Simulation summary

According to r²SCAN, V$_{9}$Te$_{7}$Se (P1, #1) (remark: doubtful: it includes the strain energy of another functional's geometry) has an E$_{mix}$ (ref. V$_{9}$Se$_{8}$ and V$_{9}$Te$_{8}$, both P1) of 4.716 meV/atom.